Computed values

1. LiScI4 (P2/m): LDA E_form -1.59 eV/atom
2. BClBrI (P21/m): HLE16 computed band gap 3.92 eV
3. BaZrCu (P4/nmm): HSE V/N 28.3 A^3/atom
4. Li2SrSiO4 (I-42m): HSE V/N 11.2 A^3/atom